{"formula": "Zr2TaTiSi4 (zirconium tantalum titanium silicide)", "sg": "#6", "case": "superlattice period 1 + 1", "xc": "PBE", "average distance from Ti to its 7 nearest neighbors [angstrom]": 2.662, "average distance from Ta to its 7 nearest neighbors [angstrom]": 2.675}